Formula; Space group; Functional; Remark; Result
MnGa₂F₆; C2/c, No. 15; r²SCAN+U shifted to the HSE06 gap; -; "n_a(589 nm) 1.53; n_b(589 nm) 1.55; RI (λ = 589 nm, ⊥ ab plane) 1.58"
Ba₂AgIn₃Ge₄; P-4m2, No. 115; DFT (r2SCAN); -; "ε_2^inter(3 eV) 16; ε_2^inter(5 eV) 6.1"
La₂MgGa₃; Fmmm, No. 69; DFT (r2SCAN); -; "5d orbital population per La atom (occupied states) 2.2; centre of gravity of the occupied La 5d states with respect to the Fermi energy -1.60 eV; 4f orbital population per La atom (occupied states) 0.1; centre of gravity of the occupied La 4f states with respect to the Fermi energy -1.24 eV; 4s orbital population per Ga atom (occupied states) 1.1; centre of gravity of the occupied Ga 4s states with respect to the Fermi energy -6.29 eV"
CaMoO₃(SeO₃); P-1, No. 2; DFT (r2SCAN); -; "elastic stiffness constant C11 112 GPa; elastic stiffness constant C12 49.5 GPa; elastic stiffness constant C13 37.0 GPa; elastic stiffness constant C22 245 GPa; elastic stiffness constant C23 35.0 GPa; elastic stiffness constant C33 96.4 GPa"
Zr₂Fe₃Ir; R-3m, No. 166; DFT (r2SCAN); -; "electronic density of states N(E_F) with SO coupling 0.71 per eV per atom; cohesive energy E_c including the spin-orbit interaction 5.67 eV atom⁻¹"
RaCe₂Mn₂O₇; I4/mmm, No. 139; r²SCAN+U; -; density of states at the Fermi energy 0.27 per eV per atom
Pu₃TeCl₇; P3m1, No. 156; r²SCAN+rVV10; -; "energy above the convex hull 133 meV/atom; cohesive energy 4.29 eV atom⁻¹; ρ 4.85 g cm⁻³; heat of formation with spin-orbit effects included -2.185 eV atom⁻¹"
NiSnO₃; R3c, No. 161; r²SCAN+U; -; Ni-projected spin moment magnitude from a calculation with spin-orbit coupling 1.68 μB
Fr₂AcAgCl₆; Fm-3m, No. 225; r²SCAN+rVV10; -; conduction-band effective mass 0.36 m_0
CdReO₄I; C2/m, No. 12; DFT (r2SCAN); -; "electron effective mass along the b axis 3.1 m_0; conduction-band effective mass along a 7.3 m_0; out-of-plane (⊥ ab) electron effective mass m* 9.7 m_0"
ordered FrI₀.₈Cl₀.₂; Immm, No. 71; r²SCAN+rVV10; -; "average Fr Bader charge 0.83 e; average I Bader charge -0.82 e; average Cl Bader charge -0.87 e"
LaTiO₂N; I2₁2₁2₁, No. 24; r²SCAN shifted to the HSE06 gap; -; "long-wavelength refractive index 2.66; electronic part of the relative permittivity (ε_el) 7.06; index of refraction n for 589 nm light 2.94; long-wavelength birefringence 0.374; double refraction for 589 nm light 0.722; absorption threshold for vertical transitions at α = 1 μm⁻¹ 2.32 eV"
Y₂Sc₂BiP; I4mm, No. 107; DFT (r2SCAN); -; "Y 4d partial density of states at the Fermi level per eV per Y atom 0.73; Sc 3d partial density of states at the Fermi level per eV per Sc atom 0.80; Bi 6s partial density of states at the Fermi level per eV per Bi atom 0.005; Bi 6p partial density of states at the Fermi level per eV per Bi atom 0.042; P 3p partial density of states at the Fermi level per eV per P atom 0.071"
PrSiBO5; P31; DFT (r2SCAN); 4f levels left out; "energy above the convex hull 0.0 meV/atom; ρ 4.76 g cm⁻³"
LiY₂PtO₆; P2₁/c, No. 14; DFT (r2SCAN); -; "energy above the convex hull 29 meV/atom; cohesive energy 5.75 eV atom⁻¹; ρ 7.00 g cm⁻³; heat of formation with spin-orbit effects included -2.508 eV atom⁻¹"
Cs₂Ca(TeO₃)₂; R-3m, No. 166; r²SCAN shifted to the HSE06 gap; -; "absorption threshold for vertical transitions at α = 1 μm⁻¹ 5.06 eV; calculated blueshift of the absorption onset from the bandgap 0.12 eV; absorption threshold for vertical transitions at α = 10 μm⁻¹ 5.07 eV; direct absorption coefficient at 589 nm 0.00 per μm; theoretical maximum power conversion efficiency of a 0.5 μm thick solar cell from direct absorption 0.0 %"